crystal, symmetry, method, result
Sc8FeCu2, C2/m, r²SCAN, NN Sc–Cu separation 2.56 Å; NN Sc–Fe separation 2.63 Å
Tl2PaTaO8, Cmmm, r²SCAN, NN Ta–O separation 1.98 Å; NN Pa–O separation 2.10 Å; NN Tl–O separation 2.21 Å
NbCoAu, Cmcm, r²SCAN, dNN(Co–Co) 2.33 Å; NN Co–Au separation 2.55 Å; NN Nb–Co separation 2.61 Å
Nb3V3Rh2, Pmm2, r²SCAN, NN Nb–V separation 2.44 Å; dNN(V–V) 2.45 Å; dNN(Nb–Nb) 2.49 Å; NN V–Rh separation 2.73 Å; NN Nb–Rh separation 2.75 Å